* gaseous AsEtCl2: PBE0-D3(BJ) As-C distance (centre to ligand) 1.962 Å, As-Cl distance (centre to ligand) 2.185 Å, intrinsic atomic orbital charge on the central As 0.73 e, Bader charge on the central As 1.19 e
* gaseous AsMe2(NHMe)⁺, doublet, cation of: dimethyl(methylamino)arsine: ωB97X-D3(BJ) As-C distance (center to ligand) 1.924 Å, As-N distance 1.784 Å, C-As-C angle 109 degrees, smallest C-As-N angle 104 degrees, largest C-As-N angle 106 degrees
* gaseous AsMe2⁺, singlet, cation of: dimethylarsenic: ωB97X-D3(BJ) As-C distance (center to ligand) 1.901 Å, C-As-C angle 100 degrees
* gaseous As(iPr)Cl2: PBE0-D3(BJ) As-C distance (centre to ligand) 1.977 Å, As-Cl distance (centre to ligand) 2.186 Å, intrinsic atomic orbital charge on the central As 0.71 e, Bader charge on the central As 1.17 e